Computed values

Within HSE06, the point defect In_Hf in HZO in P-1, #2 (alloy with an ordered atomic arrangement) (remark: a charge may not be stable; the host's gap may be too narrow; not checked against measurements) is found to have a transition level above valence band (+1/-1) of 0.89 eV.

polar orthorhombic (Pca21) Hf0.5Zr0.5O2 with Ti on 12.5% of the cation sites (clamped to the polar phase's (001) plane at 0% biaxial strain, in its own lowest orientation, one quasi-random Hf14Zr14Ti4O64 cell) was studied in r2SCAN+rVV10, where its effective coordination number of Ti equals 6.0, its mean bond length of Ti equals 2.011 Å, its effective coordination number of Hf equals 6.7, its mean bond length of Hf equals 2.126 Å, its effective coordination number of Zr equals 6.7 and its mean bond length of Zr equals 2.140 Å.

Within ωB97M-V/SMD//B3LYP-D4, the first intermediate in the aqueous cleavage of the Zr-N bond of Zr(OH)3-NHZr(OH)3 (a cluster model of the oxidised surface of a nitride of Zr) by HF2⁻ (3 further explicit waters, etchant at 1 mol/L, a path on which the metal first binds the new group; at this point: with the bond whole and a new group other than water on the metal) is found to have a Zr-N Wiberg bond order (bond to the leaving group) of 0.49.

the reaction [Co(H2O)6]²⁺ + C6H12NO4⁻ ⇌ [Co(C6H12NO4)(H2O)2]⁺ + 4 H2O in aqueous solution (ligand, in any protonation state: bicinate) was studied in ωB97M-V/SMD//B3LYP-D4 with 12 explicit outer waters (remark: this method missed its lab check; the method's mean absolute error on like measurements is 2.5 log units), where its log10 of the binding constant at 25 °C equals 10.9 and its standard Gibbs energy of reaction at 25 °C equals -62.1 kJ/mol.